First-principles data

When Au2Ag intermetallic [P-3m1] is calculated with PET-MAD-S 1.6 (machine-learned potential), the mean atomic volume is 17.7 Å³/atom.